DFT results

| Formula | Space group | System | Functional | Remark | Result | measured |
|---|---|---|---|---|---|---|
| B1 Mg1 Na1 O3 | #15 | uniaxial strain ∥ [100]: -1% | GLLB-SC | doubtful | m_h* (harmonic average over directions) 1.825 m₀ | - |
| F1 Sb1 Se2 Sr1 | #129 | -1.2% equibiaxial strain in (001) | LDA | - | theoretical band gap E_g 0.0 eV | - |
| spinel Si₃N₄ | - | - | HSE06 | - | theoretical band gap E_g 4.8 eV | band gap = 4.8 eV (c (cubic)) |
| LiPdGa₂ intermetallic | #225 | at a pressure of 10 GPa | r2SCAN | without LO-TO splitting | ω_max(Γ) 403 cm-1 | - |
| H1 I1 Na1 Rb1 | #99 | - | LDA | - | m_h* (harmonic average over directions) 1.816 m₀ | - |
| Hf1 O8 Si1 Ti2 | #47 | at a pressure of 5 GPa | r2SCAN | - | lattice parameter a 2.947 Å; b-axis lattice constant 6.414 Å; lattice parameter c 6.459 Å; mass density 5.852 g/cc; average nearest-neighbor distance 1.890 Å; shortest center-to-vertex distance in the Ti coordination polyhedron 1.885 Å | - |
| Heusler TiAlRu₂ | #225 | - | MACE-MPA-0 (machine-learned potential) | - | atomic volume 14 A^3/atom | - |
| O1 Sb2 Se2 | #129 | uniaxial strain ∥ [100]: -2% | PBE+D3(BJ) | - | atomic volume 22 A^3/atom | - |
| La1 O2 S1 Ti1 | #123 | - | PBE | - | E_form -2.5 eV/atom | - |
| yttrium scandium tantalum oxide (YScTa₂O₈) | #3 | +1% equibiaxial strain in (001) | SevenNet-0 (machine-learned potential) | - | atomic volume 13 A^3/atom | - |
| In1 Sb1 Se2 Te1 | #160 | - | LDA | doubtful: the gap is so narrow that the bands may be crossed or inverted | theoretical direct gap E_g,dir 0.263 eV | - |
| C2 Ga1 Mg1 P2 | #25 | - | PET-OMAD-S (machine-learned potential) | - | lowest optical phonon frequency at Γ (imaginary shown as negative) -63.40 cm-1 | - |
| trigonal K₁.₅Na₀.₅CrO₄ | - | uniaxial strain ∥ [0001]: -3% | PBE | - | energy difference ΔE with respect to the unstrained lattice 3.417 meV atom⁻¹; axial stress under uniaxial loading (tensile positive) -2.123 GPa | - |
| Ge4SSe3 | Pmm2 | - | LDA | doubtful: it includes the strain energy of another functional's geometry | E_form -0.2 eV/atom | - |
| SnSiO4 | P21/c | at 2 GPa | PBEsol | - | atomic volume 10 A^3/atom | - |
| ordered HfS₁.₅Te₀.₂₅Se₀.₂₅ | #6 | - | PBE+D3(BJ) | - | DOS within ~0.4 eV of E_F 0.096 states/eV per atom | - |
| magnesium zinc oxide (MgZn₂O₃) | #146 | - | revTPSS | - | electron band mass 0.21 m₀ | - |
| zirconium tantalum carbide (ZrTaC₂) | #164 | - | PBEsol | - | E_form -0.8 eV/atom | - |
| AuCu3-type ThSn3 | Pm-3m | - | r2SCAN+SOC | doubtful | DOS within ~0.2 eV of E_F 0.716 states/eV per atom; average electron speed at the Fermi level 5.840 10⁵ m/s | - |
| ordered LiGaS₀.₇₅Se₁.₂₅ | #156 | - | PBE+D3(BJ) | - | atomic volume 20 A^3/atom | - |
| niobium selenide (Nb₂Se₅) | #10 | - | PBEsol | - | DOS within ~0.2 eV of E_F 0.638 states/eV per atom | - |
| CoCu₃ intermetallic | #166 | - | WC | - | DOS within ~0.2 eV of E_F 0.665 states/eV per atom; average electron speed at the Fermi level 4.272 10⁵ m/s; spin polarization near the Fermi level -53.07 %; largest local magnetic moment (spin contribution) 1.654 Bohr magnetons | - |
| rock-salt CsBr | Fm-3m | - | HSE06 | - | theoretical band gap E_g 5.4 eV | CsBr (CsCl type, Pm-3m): band gap = 7.3 eV (mostly low-temperature values) |
| Ca5 O1 Se4 | #139 | at a pressure of 4 GPa | PET-OMat-S+D3(BJ) (machine-learned potential) | - | atomic volume 22 A^3/atom | - |